First-principles data

r2SCAN+rVV10 run on beta-ReCl₄, (011) slab, terminated by Cl over Cl, Cl and Cl, from the bulk band edges finished: ionization energy = 6.79 eV
HSE run on cubic inverse perovskite Ca₃GeO, (110) slab, terminated by half a plane of Ca over CaGeO, from the bulk band edges (remark: The ionisation energy lies outside the usual range, so it may be wrong) finished: ionization energy = 1.67 eV
r²SCAN run on ZrCuSiAs-type LaMnAsO (P4/nmm), (102) slab, terminated by MnO over As, from the bulk band edges finished: ionization energy = 3.77 eV
r²SCAN run on Zr₂Ru₃Sb₂ (R3m), (011̄5) slab, terminated by Zr over Ru and Sb, from the bulk band edges finished: ionization energy = 3.31 eV
r²SCAN run on merwinite (Ca₃MgSi₂O₈), (001) slab, terminated by O (out of CaO₂) over CaO (out of CaO₂), Si, SiO₂, Ca, CaO₃, O, Mg, Mg, O, CaO₃, Ca, SiO₂, Si, CaO₂, CaO₂ and Si, from the bulk band edges finished: ionization energy = 6.22 eV
r²SCAN run on Ag5SbS4 (Cmc21), (110) surface, ending in half a plane of Ag over half a plane of S, half a plane of S, half a plane of Ag and Ag, from the bulk band edges finished: ionization energy = 5.74 eV
r²SCAN run on Ca₄Hf₄O₁₁ (Pm), (010) slab, terminated by half a plane of Ca₂O over 2 O, from the bulk band edges finished: ionization energy = 3.18 eV
r²SCAN run on sederholmite (NiSe), (101̄0) slab, terminated by Se over 2 Ni, from the bulk band edges finished: ionization energy = 5.57 eV